DFT results

* TiN in Fm3̄m, #225, under (110)[11̄0] shear, all other stress components relaxed: r²SCAN (remark: past the first instability in r2SCAN) shortest interatomic distance d(Ti–N) at the highest stress for pairs that were neighbours before straining 1.99 Å, length of the longest original Ti–N bond at the stress maximum 2.42 Å
* gaseous Ti(NH2)(NMe2)⁻, doublet, anion of: amido(dimethylamido)titanium: ωB97X-D3(BJ) length of the shortest bond between central Ti and ligand N 1.951 Å, longest Ti(center)–N(ligand) distance 1.962 Å, angle between two Ti–N bonds 132 degrees
* gaseous Ti(NMe2)4(thf), thf: tetrahydrofuran: PBE0-D3(BJ) shortest Ti-N bond length (center to ligand) 1.887 Å, longest Ti-N bond length, centre to ligand 1.917 Å, Ti-O bond length (central atom to ligand) 4.665 Å, intrinsic atomic orbital (IAO) charge of the central Ti atom 1.32 e, Bader charge of the central Ti atom 2.12 e
* gaseous Ti(NHMe)4, name: tetrakis(methylamido)titanium: ωB97X-D3(BJ) length of the shortest bond between central Ti and ligand N 1.887 Å, longest Ti(center)–N(ligand) distance 1.893 Å, smallest nitrogen–titanium–nitrogen angle 107 degrees, largest angle subtended at Ti by two N atoms 113 degrees